* liberite (Li$_{2}$BeSiO$_{4}$): r2SCAN meta-GGA electron density of states mass 0.57 m_e, effective density of conduction states at 300 K 1.1e+19 per cm³, distance to the next conduction band 2.51 eV, hole mass 3.6 m_e, hole density of states mass 4.0 m_e, effective density of valence states at 300 K 2e+20 per cm³
* KNiFe$_{2}$Br$_{8}$ (P1): r²SCAN+U+rVV10 electron density of states mass 8.2 m_e, effective density of conduction states at 300 K 5.9e+20 per cm³, distance to the next conduction band of its spin 0.06 eV, distance to the conduction bottom of the other spin 0.95 eV, hole mass 8.8 m_e, hole density of states mass 7.3 m_e
* TlSrMoF$_{6}$ (P$\bar{3}$1c): r²SCAN+U electron density of states mass 0.55 m_e, effective density of conduction states at 300 K 1e+19 per cm³, distance to the next conduction band of its spin 0.56 eV, distance to the conduction bottom of the other spin 0.08 eV, hole mass 5.1 m_e, hole density of states mass 3.9 m_e
* BaGe2P2 (P42mc): r2SCAN meta-GGA electron density of states mass 0.89 m_e, effective density of conduction states at 300 K 2.1e+19 per cm³, distance to the next conduction band 0.32 eV, hole mass 0.38 m_e, hole density of states mass 0.36 m_e, effective density of valence states at 300 K 5.4e+18 per cm³
* C$_{14}$H$_{8}$S$_{4}$ (P$\bar{1}$): r²SCAN+rVV10 electron density of states mass 7.2 m_e, effective density of conduction states at 300 K 4.8e+20 per cm³, distance to the next conduction band 0.00 eV, hole mass 6.8 m_e, hole density of states mass 7.4 m_e, effective density of valence states at 300 K 5.1e+20 per cm³
* BaLaAgTe$_{2}$Se (Cmcm): r²SCAN+rVV10 electron density of states mass 0.63 m_e, effective density of conduction states at 300 K 1.2e+19 per cm³, distance to the next conduction band 0.31 eV, hole mass 0.78 m_e, hole density of states mass 1.1 m_e, effective density of valence states at 300 K 2.8e+19 per cm³
* Cs$_{2}$ZnPdCl$_{6}$ (I4/mmm): r²SCAN+rVV10 electron density of states mass 2.9 m_e, effective density of conduction states at 300 K 1.2e+20 per cm³, distance to the next conduction band 3.38 eV, hole mass 2.1 m_e, hole density of states mass 2.2 m_e, effective density of valence states at 300 K 8.5e+19 per cm³
* La4YN5 (I4): r2SCAN meta-GGA electron density of states mass 0.39 m_e, effective density of conduction states at 300 K 6.1e+18 per cm³, distance to the next conduction band 1.00 eV, hole mass 0.92 m_e, hole density of states mass 2.9 m_e, effective density of valence states at 300 K 1.3e+20 per cm³